{"formula": "monoclinic calcium aluminum silicide (Ca3Al2Si2)", "sg": "No. 12", "case": "In dopant on an Al site (InAl), 1 in 10", "xc": "HSE", "ΔE_sub [eV]": 0.17}
{"formula": "monoclinic Ga7P2Sb5", "sg": "No. 8", "case": "Si dopant on a Ga site (SiGa) (site 1 of 7), 1 in 21", "xc": "r2SCAN+D3(BJ)", "ΔE_sub [eV]": 1.20}
{"formula": "InGaAl2P4", "sg": "P-4m2", "case": "Pb substituting for Al (site 3 of 3), 1 in 8", "xc": "r2SCAN-L", "remark": "doubtful: it includes the strain energy of another functional's geometry", "ΔE_sub [eV]": 2.63}
{"formula": "PdNiAgIn2", "sg": "P3m1", "case": "Au substituting for Pd (next to 6 Ag, 2 In and 3 Ni), 1 in 6", "xc": "PET-OMat-S (machine-learned potential)", "ΔE_sub [eV]": 0.19}
{"formula": "tetragonal intermetallic Co5Sn7", "sg": "No. 107", "case": "Ru dopant on a Co site (RuCo) (9-fold site), 1 in 15", "xc": "MS1", "remark": "doubtful: it includes the strain energy of another functional's geometry", "ΔE_sub [eV]": -0.02}
{"formula": "monoclinic BaGaP2O8", "sg": "No. 12", "case": "C dopant on a P site (CP), 1 in 8", "xc": "r2SCAN+D4", "remark": "doubtful: it includes the strain energy of another functional's geometry", "ΔE_sub [eV]": 6.88}
{"formula": "rhombohedral Y2CS", "sg": "No. 166", "case": "N dopant on a C site (NC), 1 in 7", "xc": "DFT-LDA", "remark": "doubtful: it includes the strain energy of another functional's geometry", "ΔE_sub [eV]": -3.53}
{"formula": "cubic intermetallic MgHfNiCu", "sg": "No. 216", "case": "Mn dopant on a Cu site (MnCu), 1 in 8", "xc": "GGA-PBEsol", "ΔE_sub [eV]": 0.56}
{"formula": "trigonal La3GeS2", "sg": "No. 164", "case": "Sb dopant on a Ge site (SbGe), 1 in 4", "xc": "PET-OMat-S (machine-learned potential)", "ΔE_sub [eV]": -0.69}
{"formula": "stannite-type Cu2ZnGeTe4", "case": "Ga dopant on a Cu site (GaCu), 1 in 8", "xc": "HSE", "ΔE_sub [eV]": 1.01}
{"formula": "Ta3Nb5P8", "sg": "Cm", "case": "Ge substituting for P (site 4 of 8), 1 in 16", "xc": "HSE", "ΔE_sub [eV]": 2.03}
{"formula": "orthorhombic strontium manganese platinum phosphide (Sr2MnPt7P3)", "sg": "No. 22", "case": "S dopant on a P site (SP) (4-fold site), 1 in 6", "xc": "r²SCAN", "ΔE_sub [eV]": -0.07}
{"formula": "tetragonal lead selenide (PbSe2)", "sg": "No. 140", "case": "Sb dopant on a Se site (SbSe), 1 in 16", "xc": "HSE", "remark": "doubtful: it includes the strain energy of another functional's geometry", "ΔE_sub [eV]": 1.11}
{"formula": "trigonal Sn5Ge4Si3", "sg": "No. 156", "case": "Mn dopant on a Si site (MnSi) (next to 3 Ge and 1 Sn), 1 in 9", "xc": "r2SCAN+rVV10", "remark": "doubtful", "ΔE_sub [eV]": 0.61}
{"formula": "tetragonal palladium copper arsenide (Pd5CuAs)", "sg": "No. 123", "case": "Ge dopant on an As site (GeAs), 1 in 4", "xc": "GGA-PBEsol", "ΔE_sub [eV]": -0.10}
{"formula": "Sr2IrZn", "sg": "R3m", "case": "Zr substituting for Sr (site 1 of 2), 1 in 14", "xc": "BLYP", "remark": "doubtful: it includes the strain energy of another functional's geometry", "ΔE_sub [eV]": 0.57}
{"formula": "monoclinic intermetallic Pd5Sn2", "sg": "No. 15", "case": "Bi dopant on a Sn site (BiSn), 1 in 8", "xc": "GGA-PBEsol", "ΔE_sub [eV]": 0.91}
{"formula": "orthorhombic CdSnSCl2", "sg": "No. 63", "case": "Se dopant on a Cl site (SeCl), 1 in 12", "xc": "mBEEF", "remark": "doubtful: it includes the strain energy of another functional's geometry", "ΔE_sub [eV]": 2.35}
{"formula": "monoclinic intermetallic TiBi4", "sg": "No. 15", "case": "Zr dopant on a Ti site (ZrTi), 1 in 6", "xc": "r2SCAN+SOC", "remark": "doubtful: it includes the strain energy of another functional's geometry", "ΔE_sub [eV]": -0.20}
{"formula": "orthorhombic niobium platinum silicide (NbPtSi)", "sg": "No. 62", "case": "Ag dopant on a Pt site (AgPt), 1 in 8", "xc": "GGA-PBEsol", "ΔE_sub [eV]": 2.05}
{"formula": "Ti2Ni", "sg": "Fd-3m", "case": "In substituting for Ti (6-fold site), 1 in 16", "xc": "GGA-PBEsol", "ΔE_sub [eV]": 0.56}
{"formula": "B4 MgSe", "case": "Sb dopant on a Mg site (SbMg), 1 in 24", "xc": "r²SCAN", "ΔE_sub [eV]": 4.39}
{"formula": "monoclinic Mo2ReS5Te", "sg": "No. 8", "case": "Sb dopant on a Te site (SbTe), 1 in 4", "xc": "PET-OMat-S (machine-learned potential)", "remark": "doubtful: it includes the strain energy of another functional's geometry", "ΔE_sub [eV]": -0.03}
{"formula": "PdNb2S6", "sg": "C2/m", "case": "P substituting for S (site 1 of 3), 1 in 18", "xc": "mBEEF", "remark": "doubtful: it includes the strain energy of another functional's geometry", "ΔE_sub [eV]": 1.71}